DFT results

Formula, Symmetry, Method, Result
NbW2Mo2, I4mm, PET-MAD-S 1.6 (machine-learned potential), elastic constant C44 80.58 GPa
GaInNAs, No. 156, PET-OMat-S (machine-learned potential), elastic constant C44 22.63 GPa
Zn2SeTe, P3m1, PET-OMAD-S (machine-learned potential), elastic constant C44 20.46 GPa
lithium aluminum disulfide, No. 122, PET-OMAD-S (machine-learned potential), elastic constant C44 32.57 GPa; highest zone-centre vibration of the computed cell 429.5 cm⁻¹; Poisson's ratio (Hill average) 0.297; longitudinal speed of sound in a polycrystal 5.981 km/s; transverse speed of sound in a polycrystal 3.212 km/s; elastic Debye temperature 396.5 K